Formula, Symmetry, Functional, Remark, Energy of formation [eV/atom], observed
N₆ScY₅, "C2/m, no. 12", PBEsol, -, -1.85, -
CuNi₄, "I4/m, no. 87", PET-OMat-S (machine-learned potential), -, 0.03, -
CuGa₃Pd₄Sr₂, "P-4m2, no. 115", PBEsol, -, -0.62, -
CaNbIr2Al, I-4m2, LDA, doubtful: it includes the strain energy of another functional's geometry, -0.59, -
CuPt₅, "C2/m, no. 12", vdW-DF3-opt1, doubtful: it includes the strain energy of another functional's geometry, -0.06, -
BiInPd₂Zr₂, "I-42d, no. 122", r2SCAN, -, -0.71, -
CsF₆LiZr, "P312, no. 149", PET-MAD-S 1.6 (machine-learned potential), -, -3.69, -
Hg2Ge2PAs3, C2, r2SCAN, -, 0.00, -
chalcostibite CuS₂Sb, "Pnma, no. 62", r2SCAN, -, -0.33, "formation enthalpy = -119 kJ/mol (298 K, EMF)"
BaCaZn, "I4mm, no. 107", r2SCAN, -, -0.13, -
GaLiSSe, "I2₁2₁2₁, no. 24", PET-MAD-S 1.6+D3(BJ) (machine-learned potential), -, -1.17, -
wurtzite-stannite Cu2HgGeS4, Pmn21, PBEsol, -, -0.33, -